With PET-OMAD-S (machine-learned potential), we obtain for Zr4As3N (Pm-3m) (remark: doubtful: the cell and its end members may not have kept one structure) an energy of mixing from ZrN and ZrAs in the Fm-3m structure of 352.1 meV/atom.